Computed values

compound; space group; functional; result
LiTi2S4; P3m1; vdW-DF-cx; volume per atom 17.0 Å³/atom
Rb4CdO3; C2/c; DFT (r2SCAN); calculated band gap 1.67 eV